Simulation summary

compound  symmetry  system  functional  remark  result
HfZrCN  P3m1  -  HSE  -  electronic DOS in a window of about ±0.2 eV centered on the Fermi energy 0.206 states/eV per atom
Au₂Cu₃In  P6̄2m  -  r²SCAN  -  electronic DOS in a window of about ±0.2 eV centered on the Fermi energy 0.331 states/eV per atom
RuFeAl₂(1 1 0)  Fm3̄m  4.1 Å slab  PBEsol+SOC  -  electronic DOS in a window of about ±0.2 eV centered on the Fermi energy 1.125 states/eV per atom; highest spin magnetic moment among all atomic sites 2.401 μB; magnitude of the largest atomic orbital magnetic moment 0.086 μB
MgZrAl  -  thin film exposing the (101̄0) face, thickness: approx. 14 Å, indexing: ordered cell  LDA  doubtful: the average over energy may be far from the value at the Fermi level itself, and can even change the other way  electronic DOS in a window of about ±0.2 eV centered on the Fermi energy 0.806 states/eV per atom
Au₂In(1 0 0)  Cmc2₁  4.4 Å slab  r²SCAN  doubtful: the cells may differ in a second way, such as a distortion that only some of them made, so their differences needn't come from the stated change  electronic DOS in a window of about ±0.2 eV centered on the Fermi energy 0.311 states/eV per atom
CrPd₈(1 0 0)  I4/mmm  8.2 Å slab  r²SCAN  not the ground state  electronic DOS in a window of about ±0.2 eV centered on the Fermi energy 1.575 states/eV per atom; spin polarization ratio near the Fermi energy 48.10 %; highest spin magnetic moment among all atomic sites 3.374 μB
CaPdAgZn(112̄0)  R3m  8.8 Å slab  HSE  -  electronic DOS in a window of about ±0.2 eV centered on the Fermi energy 0.383 states/eV per atom
WNi3  I4/mmm  (100) surface, 7.1 Å film  HSE  -  electronic DOS in a window of about ±0.2 eV centered on the Fermi energy 0.386 states/eV per atom
Mg₄Pt₂GaGe  -  thin film exposing the (112̄0) face, ~11 Å thick, indexed on the ordered crystal's axes, outermost Mg replaced by Ag  HSE  doubtful  electronic DOS in a window of about ±0.2 eV centered on the Fermi energy 0.398 states/eV per atom
Sc₃RhNi₂(1 1 0)  P4/mmm  4.4 Å slab  r²SCAN  doubtful  electronic DOS in a window of about ±0.2 eV centered on the Fermi energy 0.680 states/eV per atom
Pd₂B(1 1 0)  Pnnm  10.4 Å slab  vdW-DF  -  electronic DOS in a window of about ±0.2 eV centered on the Fermi energy 0.291 states/eV per atom
LaNi₂BiAs(1 0 0)  P4/nmm  6.6 Å slab  r²SCAN  doubtful  electronic DOS in a window of about ±0.2 eV centered on the Fermi energy 0.596 states/eV per atom
Ca₃Zn₂Ge₄(0 1 0)  C2/m  8.4 Å slab  WC  -  electronic DOS in a window of about ±0.2 eV centered on the Fermi energy 0.336 states/eV per atom
MgScNi(0 0 1)  Cmcm  7.5 Å slab  mBEEF  -  electronic DOS in a window of about ±0.2 eV centered on the Fermi energy 0.871 states/eV per atom
ZrSeTe  P63mc  -  LDA  -  electronic DOS in a window of about ±0.2 eV centered on the Fermi energy 0.241 states/eV per atom
LaCuZnGa2  I-4m2  (100) surface, 8.5 Å film  GGA-PBEsol  -  electronic DOS in a window of about ±0.2 eV centered on the Fermi energy 0.683 states/eV per atom
Ca₂Rh(1 1 1)  Fm3̄m  15.7 Å slab  MS0  -  electronic DOS in a window of about ±0.2 eV centered on the Fermi energy 0.799 states/eV per atom
Sc2HfB6  P6/mmm  (10-10) surface, 4.7 Å film  GGA-PBEsol  -  electronic DOS in a window of about ±0.2 eV centered on the Fermi energy 0.468 states/eV per atom
Sc₃Au₂CuZn₃  P6̄2m  -  GGA-PBEsol  -  electronic DOS in a window of about ±0.2 eV centered on the Fermi energy 0.629 states/eV per atom
Fe₃CoPt₄  P4/mmm  -  r²SCAN  -  electronic DOS in a window of about ±0.2 eV centered on the Fermi energy 0.623 states/eV per atom; spin polarization ratio near the Fermi energy -56.24 %; highest spin magnetic moment among all atomic sites 3.283 μB
ReGa3  P42/mnm  (100) surface, 12.9 Å film  r²SCAN  -  electronic DOS in a window of about ±0.2 eV centered on the Fermi energy 0.485 states/eV per atom
TaW₂Mo  Fm3̄m  -  SOGGA  -  electronic DOS in a window of about ±0.2 eV centered on the Fermi energy 0.405 states/eV per atom; mean Fermi speed 7.988 10⁵ m/s
URuB₄(0 1 0)  Cmmm  14.0 Å slab  WC  -  electronic DOS in a window of about ±0.2 eV centered on the Fermi energy 1.033 states/eV per atom
Nb₄SnC₂S(112̄0)  P6̄m2  4.9 Å slab  r2SCAN+SOC  -  electronic DOS in a window of about ±0.2 eV centered on the Fermi energy 0.528 states/eV per atom